Computed values

## chromium tin phosphide Cr₃SnP (P-42₁m)
PBEsol results
remark: doubtful
V/N: 15 A^3/atom